Calculations on trigonal BaCdAsI (space group P-3m1) (temperature: 300, bands: hse06, carriers: electrons, doping: 19) with AMSET (r2SCAN's bands fitted to HSE06's, with spin-orbit coupling) yield an n-type carrier mobility at 300 K computed with AMSET of 168 cm²/Vs, an electron mobility μe at 300 K along the second-highest-mobility axis (AMSET) of 252 cm²/Vs, a relative contribution of polar optical phonons to electron scattering in the pure crystal at 300 K of 96 %, a polar optical phonon scattering rate of electrons in the pure crystal at 300 K of 58.3 per ps, an AMSET carrier mobility at an n-type doping level of 10¹⁹ cm⁻³ and T = 300 K of 240 cm²/Vs and an electron conductivity σn at 300 K (10¹⁹ electrons/cm³, AMSET) of 384 S/cm.